DFT results

CsGdTeS (P-6m2) by r2SCAN+rVV10 → electron density of states mass 1.1 m_e, effective density of conduction states at 300 K 2.8e+19 per cm³, distance to the next conduction band of its spin 0.00 eV, hole mass 0.91 m_e, hole density of states mass 3.1 m_e, effective density of valence states at 300 K 1.4e+20 per cm³
As₃InRh₄Sr₂ (P4̄m2) by r2SCAN → shear modulus 43.8 GPa, Young's modulus 117 GPa, Poisson ratio 0.33, density 7.98 g/cm³, hydrostatic bulk modulus 115 GPa, universal anisotropy index 0.21
Y5Au2Sn (I4/mcm) by r2SCAN → volume 26.7 Å³ per atom
BaP₁₀ (Cmc2₁) by GW (G₀W₀@r2SCAN) → calculated least direct gap 2.11 eV, quasiparticle weight at valence top 0.75, quasiparticle weight at conduction bottom 0.77, calculated band gap with spin-orbit coupling 2.05 eV, calculated least direct gap with spin-orbit coupling 2.11 eV